Computed values

Q: What does RPBE//rev-vdW-DF2 give for the reaction CH2CC* → CHCC* + H* on Ru(0001) (remark: not checked against measurements)?
A: The reaction energy for separately adsorbed reactants and products is 0.12 eV.

Q: What does r²SCAN+rVV10//rev-vdW-DF2 give for I3 Mo1 (P63/mcm) (remark: not checked against measurements; has imaginary modes; open d shells are described poorly without a U)?
A: The formation free energy at 200 °C including harmonic vibrational contributions, with solid Mo and I2 gas at 1 bar as reference states is -0.382 eV/atom, the formation free energy at 300 °C including harmonic vibrational contributions, with solid Mo and I2 gas at 1 bar as reference states is -0.325 eV/atom and the formation free energy at 400 °C including harmonic vibrational contributions, with solid Mo and I2 gas at 1 bar as reference states is -0.269 eV/atom.

Q: What does ωB97M-V//ωB97X-D3(BJ) give for the gas-phase ion-pair formation e⁻ + SnMe2(OMe)2 → SnMe(OMe)2⁺ + CH3⁻ + e⁻ (remark: not checked against measurements)?
A: The thermochemical threshold at 0 K is 9.87 eV.

Task: estimate the HSE06 on r²SCAN+rVV10 geometries result for a polar o-phase (Pca21) ZrO2 (011) film with 8 layers of metal ions and vacuum on both sides (c as the polar axis, H⁺ adsorbed on the negative surface and O exchanged for N on the positive surface, 1 of each per cell of area 38 Å²) (remark: not checked against measurements; rough, as the bare film leaves this phase).
Answer: formation energy per surface charge pair from the bare film and NH3, with H2O as byproduct (negative values are favorable) 2.416 eV

Task: estimate the harmonic transition-state theory on r²SCAN+rVV10//rev-vdW-DF2 result for CH3CH2C(O)CHCCHC* dissociation to CH3CH2C(O)CHCCC* + H* at the (211) surface of iridium (remark: the same calculation in rev-vdW-DF2 missed its lab check on barriers).
Answer: base-10 logarithm of the forward reaction rate constant in s⁻¹ at 200 °C 3.2, base-10 logarithm of the forward reaction rate constant in s⁻¹ at 300 °C 5.1, base-10 logarithm of the forward reaction rate constant in s⁻¹ at 400 °C 6.4 and log10 of the reverse rate constant in s⁻¹ at 300 °C, per site at unit coverages 5.0

Q: What does scalar-relativistic LDA give for a pair of neutral Mo and Tc atoms in vacuum (lowest electronic state found, relative to the separated-atom limit) (remark: not checked against measurements)?
A: The energy relative to the separated atoms at R = 0.7 Å is 870.7 eV, the energy relative to the separated atoms at R = 0.8 Å is 513.6 eV, the energy relative to the separated atoms at R = 0.9 Å is 298.0 eV, the energy relative to the separated atoms at R = 1 Å is 172.8 eV, the energy relative to the separated atoms at R = 1.1 Å is 99.90 eV and the energy relative to the separated atoms at R = 1.2 Å is 56.36 eV.

Q: What does ωB97M-V//PBE0-D3(BJ) give for the gas-phase reaction Te(NEtMe)2 → Te(NEtMe) + NEtMe (remark: not checked against measurements)?
A: The BDE at 298 K is 169.9 kJ/mol, the reaction Gibbs free energy at 298 K and 1 bar is 107 kJ/mol, the reaction Gibbs free energy at 500 K and 1 bar is 63 kJ/mol and the reaction Gibbs free energy at 700 K and 1 bar is 21 kJ/mol.

Task: estimate the CCSD(T)//ωB97X-D3(BJ) result for H⁺ fragment ion production via e⁻ + CoHF → CoF + H⁺ + 2e⁻ in the gas phase (remark: not checked against measurements; a ground state's spin is unsure).
Answer: thermochemical threshold at 0 K 16.66 eV